Computed values

With rev-vdW-DF2, we obtain for bond cleavage in SiHCH3* to yield CH3* and SiH* on the Si-terminated HfSi(210) slab (bulk cell with b < c < a) a C-Si distance in the transition state (breaking bond) of 2.94 Å, a magnitude of the transition state's imaginary frequency (rigid slab) of 114 cm-1, a net Bader charge on the adsorbate in the transition state of -0.70 e and a zero-point correction to the forward barrier of -0.09 eV.